berlinite AlPO4, under biaxial strain of +1% in the (0001) plane by PBE (remark: doubtful) => directionally averaged hole effective mass (harmonic mean) 3.853 m0